{"formula": "Bi on Ni's site in amorphous Ni60Nb40", "case": "mean over sites", "xc": "r²SCAN", "remark": "not checked against measurements; a learned potential made the glass; only 1 site gave a value; sites were chosen for an easy hop of the host's atom", "E_bind to an adjacent Ni vacancy (> 0 for attraction) [eV]": 0.49, "vacancy exchange barrier with a neighboring Ni vacancy [eV]": 0.18}